ωB97X-D3(BJ) run on gaseous HfH2Cl⁻, singlet, anion of: chlorodihydridohafnium finished: net Hirshfeld charge on the Hf atom = -0.09 e, per-atom H Hirshfeld charge = -0.26 e, net Hirshfeld charge on the Cl atom = -0.38 e
ωB97X-D3(BJ) run on gaseous HfF4⁻, doublet, anion of: hafnium tetrafluoride finished: net Hirshfeld charge on the Hf atom = 0.46 e, per-atom F Hirshfeld charge = -0.36 e, spin population (Hirshfeld) of the hafnium atom = 0.92, Hirshfeld spin population ρ_spin of each F = 0.02
ωB97X-D3(BJ) run on gaseous Hf(MeCp)(NMe2)⁺, doublet, rearranged, cation of: (dimethylamido)(methylcyclopentadienyl)hafnium finished: net Hirshfeld charge on the Hf atom = 0.70 e, spin population (Hirshfeld) of the hafnium atom = 0.86
ωB97X-D3(BJ) run on gaseous Hf(NMe2)4⁺, doublet, cation of: tetrakis(dimethylamido)hafnium (TDMAH) finished: net Hirshfeld charge on the Hf atom = 0.72 e, lowest net charge (Hirshfeld) on an individual dimethylamide ligand = -0.04 e, maximum Hirshfeld charge among the dimethylamido ligands = 0.39 e, spin population (Hirshfeld) of the hafnium atom = 0.00, minimum Hirshfeld spin population on a single dimethylamido ligand = 0.01, maximum spin population on an individual dimethylamide ligand from Hirshfeld analysis = 0.92
ωB97X-D3(BJ) run on gaseous Hf(NEt2)3⁻, singlet, anion of: tris(diethylamido)hafnium (remark: more diffuse functions might bind the anion more) finished: net Hirshfeld charge on the Hf atom = 0.18 e, Hirshfeld charge on each diethylamido ligand = -0.39 e
ωB97X-D3(BJ) run on gaseous HfHCl3⁻, doublet, anion of: trichlorohydridohafnium finished: net Hirshfeld charge on the Hf atom = 0.27 e, net Hirshfeld charge on the H atom = -0.24 e, per-atom Cl Hirshfeld charge = -0.34 e, spin population (Hirshfeld) of the hafnium atom = 0.87, spin population (Hirshfeld) of the hydrogen atom = 0.02, Hirshfeld spin population ρ_spin of each Cl = 0.04
ωB97X-D3(BJ) run on gaseous HfFCl, name: chlorofluorohafnium finished: net Hirshfeld charge on the Hf atom = 0.49 e, net Hirshfeld charge on the F atom = -0.28 e, net Hirshfeld charge on the Cl atom = -0.22 e
ωB97X-D3(BJ) run on gaseous HfCl2(NMe2)2, name: dichlorobis(dimethylamido)hafnium finished: net Hirshfeld charge on the Hf atom = 0.66 e, per-atom Cl Hirshfeld charge = -0.25 e, sum of Hirshfeld atomic charges within each NMe2 ligand = -0.08 e
ωB97X-D3(BJ) run on gaseous HfBr, name: hafnium monobromide finished: net Hirshfeld charge on the Hf atom = 0.18 e, net Hirshfeld charge on the Br atom = -0.18 e, spin population (Hirshfeld) of the hafnium atom = 1.00, spin population (Hirshfeld) of the bromine atom = 0.00
ωB97X-D3(BJ) run on gaseous HfF4(SMe2)⁺, doublet, in loosely held pieces, cation of: (dimethyl sulfide)tetrafluorohafnium finished: net Hirshfeld charge on the Hf atom = 1.09 e, algebraically smallest Hirshfeld charge of an individual fluorine atom = -0.27 e, highest Hirshfeld charge on any F atom = -0.25 e, spin population (Hirshfeld) of the hafnium atom = 0.00, least positive Hirshfeld spin population of any fluorine atom = 0.00, maximum Hirshfeld net spin (α − β) at any one fluorine centre = 0.03
ωB97X-D3(BJ) run on gaseous HfCl3Br⁺, doublet, cation of: bromotrichlorohafnium finished: net Hirshfeld charge on the Hf atom = 0.80 e, algebraically smallest Hirshfeld charge of an individual chlorine atom = -0.06 e, highest Hirshfeld charge on any Cl atom = 0.04 e, net Hirshfeld charge on the Br atom = 0.26 e, spin population (Hirshfeld) of the hafnium atom = 0.00, least positive Hirshfeld spin population of any chlorine atom = 0.00
ωB97X-D3(BJ) run on gaseous Hf(MeCp)Me(OMe)⁺, singlet, cation of: methoxo(methyl)(methylcyclopentadienyl)hafnium finished: net Hirshfeld charge on the Hf atom = 0.96 e, Hirshfeld charge of the methylcyclopentadienyl group = 0.25 e, methyl ligand charge (Hirshfeld) = -0.13 e, net Hirshfeld charge on the methoxide ligand = -0.08 e
ωB97X-D3(BJ) run on gaseous HfBr3, name: hafnium tribromide finished: net Hirshfeld charge on the Hf atom = 0.48 e, per-atom Br Hirshfeld charge = -0.16 e, spin population (Hirshfeld) of the hafnium atom = 0.95, Hirshfeld spin population ρ_spin of each Br = 0.02
ωB97X-D3(BJ) run on gaseous Hf(OEt)2, name: diethoxohafnium finished: net Hirshfeld charge on the Hf atom = 0.38 e, Hirshfeld charge on each ethoxo ligand = -0.19 e